bare amorphous HfO2, recoil ejection of O from the surface, kick along the outward normal to the O atom, which has 3 O-Hf bonds to the surface and lies 1.21 Å below the highest atom, 1.19 nm² cell at 0 K, one trajectory after a recoil of 11.13 eV by r2SCAN molecular dynamics (remark: a learned potential made the glass) -> largest force drawing O back toward the surface 6.00 eV/Å, upward displacement of the O atom at maximum force 1.07 angstrom, exit angle relative to the surface normal as the oxygen breaks free 50 degrees, kinetic energy of the outgoing oxygen atom transverse to the surface normal as it comes free 0.67 eV, kinetic energy Ek of the slab as the oxygen atom comes free of the surface 0.37 eV, maximum substrate atom displacement at the moment of O escape 0.33 angstrom